Calculated properties

Task: estimate the HISS result for NbPt₂ (Immm, #71) ([010] axis strained by +3%, remaining dimensions unchanged) (remark: without LO-TO splitting).
Answer: highest zone-center phonon 188 cm-1